With r²SCAN on r²SCAN+rVV10 geometries, we obtain for a Cl atom (in ClHSSb; bonded to Sb) of the adsorbed product of the step O-SbCl2* + H2S → O-SbCl(SH)* + HCl (earlier: SbCl3 binds at O-H and loses Cl as HCl) on α-cristobalite SiO2(101) slab with single (Q3) silanols at a coverage of 4.9 nm⁻² (coverage 0.61 per nm²) (remark: the product may have lower forms; less sure, as electrons probably drifted into a level that the hole pulls down) a QTAIM charge of Cl in the presence of the core hole, including the hole's charge of 0.11 e and an adsorbate's uptake of Bader electrons in response to core ionisation (overstates the charge transfer) of 0.14.

Calculations on a Cl atom (bonded to S; one of 2 alike) of intact adsorbed SOCl2 on O(2×2)/Ru(0001) surface with hcp-site O at 1/4 ML coverage (coverage 0.99 per nm²) with r²SCAN on r²SCAN+rVV10 geometries (remark: at best metastable, as a reacted form is lower) yield a Q_Bader of Cl (ground state) of -0.24 e, a QTAIM charge of Cl in the presence of the core hole, including the hole's charge of 0.10 e, an adsorbate's uptake of Bader electrons in response to core ionisation (overstates the charge transfer) of 0.90 and a spread of initial-state Cl 2p3/2 binding-energy shifts over like sites (maximum minus minimum) of 0.23 eV.

With r²SCAN on r²SCAN+rVV10 geometries, we obtain for a Cl atom (bonded to 3 Pt of the surface) of the adsorbed product of the step TaCl5 → TaCl4* + Cl* on bare Pt(111) (coverage 0.94 per nm²) (remark: the program warned about the relaxation's electronic state; the product may have lower forms) a Q_Bader of Cl (ground state) of -0.30 e, a QTAIM charge of Cl in the presence of the core hole, including the hole's charge of 0.04 e and an adsorbate's uptake of Bader electrons in response to core ionisation (overstates the charge transfer) of 0.71.

With r²SCAN on r²SCAN+rVV10 geometries, we obtain for a Cl atom (bonded to Mo, and to Ir of the surface; Cl-Mo 2.64 Å, Cl-surface Ir 2.43 Å) of intact adsorbed MoOCl4 on p(2×2)-O/Ir(111) (0.25 ML, fcc hollow) (coverage 0.98 per nm²) (remark: at best metastable, as a reacted form is lower) a Q_Bader of Cl (ground state) of -0.45 e, a QTAIM charge of Cl in the presence of the core hole, including the hole's charge of 0.02 e and an adsorbate's uptake of Bader electrons in response to core ionisation (overstates the charge transfer) of 0.68.